Ti5Ta2 [No. 139] by rMS-RPBEl -> energy of formation 0.10 eV/atom
GaCdCrF6 [No. 149] by PBEsol -> net moment 0.33 μB/atom
CdHg3S4 [I-42m] by PBEsol -> lowest optical phonon at the zone centre (negative if imaginary) 26.83 cm⁻¹, mean lattice thermal conductivity at 300 K 1.206 W/(m K), lattice thermal conductivity across the c axis at 300 K 1.241 W/(m K), lattice thermal conductivity along the c axis at 300 K 1.135 W/(m K), mean lattice thermal conductivity at 300 K with a single isotope of each element 1.212 W/(m K)
Zn2PdBa [No. 166], (0001) biaxial strain, ε = +3.6% by PBEsol (remark: without LO-TO splitting) -> top optical phonon 144 cm-1
Pd2NiO4 [No. 65] by RPA@r2SCAN (remark: doubtful: the cell and its end members may not have kept one structure) -> energy of mixing from Ni3O4 and Pd3O4 in the Cmmm structure 3.268 meV/atom
La2AgGa3 [Cm] by PBEsol -> longitudinal speed of sound in a polycrystal 4.120 km/s, transverse speed of sound in a polycrystal 2.397 km/s, elastic Debye temperature 281.1 K
SiWCN [No. 156] by HSE06 -> density of states within about 0.2 eV of the Fermi level 0.620 states/eV per atom, mean Fermi velocity 2.810 10⁵ m/s
AsSBr [No. 186] by rMS-RPBEl (remark: doubtful: it includes the strain energy of another functional's geometry) -> energy of formation -0.11 eV/atom
NbW2 [No. 63] by r2SCAN -> density 15.45 g/cm³, mean distance to the nearest neighbour 2.738 Å, lattice constant a 3.201 Å, lattice constant b 13.64 Å, lattice constant c 4.534 Å, mean distance from the Nb site to its 8 nearest neighbours 2.794 Å
Zn2Pt4YCa [No. 187] by PBEsol -> energy of formation -0.78 eV/atom
GaB2P2Sb [No. 156] by PBEsol -> bulk modulus 108 GPa
V3Ti2S4Se6 [No. 156], in the unit cell of Ti2Sn3S4Se6 by HSE03 -> net moment 0.20 μB/atom
CaLiP [No. 129] by PBEsol (remark: doubtful) -> mean electronic relative permittivity 8.993, mean lattice thermal conductivity at 300 K 7.275 W/(m K), lattice thermal conductivity across the c axis at 300 K 7.854 W/(m K), lattice thermal conductivity along the c axis at 300 K 6.117 W/(m K), mean lattice thermal conductivity at 300 K with a single isotope of each element 7.531 W/(m K), long-wavelength refractive index (mean over directions) 2.999
Ti5Rh3 [P4/mmm] by LDA (remark: doubtful: it includes the strain energy of another functional's geometry) -> energy of formation -0.65 eV/atom
hafnium tin carbide MAX phase [No. 194] by SOGGA -> energy of formation -0.89 eV/atom
CaHe2TiF6 [Fm-3m], on the lattice of CaHe2ZrF6 by DD-RSH-CAM -> theoretical band gap 11.99 eV
NbSc3N4 [No. 65] by SevenNet-0 (machine-learned potential) -> shear modulus (Hill average) 100.1 GPa, Young's modulus (Hill average) 265.2 GPa, Poisson's ratio (Hill average) 0.325, longitudinal speed of sound in a polycrystal 8.556 km/s, transverse speed of sound in a polycrystal 4.355 km/s, elastic Debye temperature 650.1 K
ZnY2Si2 [No. 71] by HSE06 -> density of states within about 0.2 eV of the Fermi level 0.533 states/eV per atom, shear modulus (Hill average) 62.03 GPa, Young's modulus (Hill average) 150.2 GPa, Poisson's ratio (Hill average) 0.211, longitudinal speed of sound in a polycrystal 5.887 km/s, transverse speed of sound in a polycrystal 3.563 km/s
PB3O6 [No. 5] by PBEsol (remark: without LO-TO splitting) -> top optical phonon 1458 cm-1
Zn3PbSe3Te [No. 25] by LDA (remark: without LO-TO splitting) -> top optical phonon 221 cm-1
MoY6O12 [No. 148], uniaxial [11-20] strain of +1.5% by PBEsol -> static permittivity 29.4
Ta3AlC2 [P63/mmc], at 16 GPa by r2SCAN -> theoretical band gap 0.00 eV
Ta3W2V [P4/mmm] by PET-OMat-S (machine-learned potential) -> energy of formation -0.05 eV/atom
Ag4CaSb2 [No. 166] by optB88-vdW -> energy of formation -0.26 eV/atom